crystal; system; method; remark; shortest Ru-Ru bond distance [Å]; longest Ru–Ru bond length [Å]; r(Ru_surf–Cl_ads) [Å]
Ru(0001), with a quarter layer of O in hcp hollows (2×2); "surface Ru atom (bonded to 9 Ru, and to Cl of the adsorbate; 1.2 Å below the adsorbate-free surface's top heavy atom; one of 4 alike) beside reacted WCl6 (split into Cl4W (on O and Ru) and 2 × Cl (on Ru)), coverage 0.99 per nm²"; r²SCAN+rVV10; other products may be lower; 2.55; 2.76; 2.62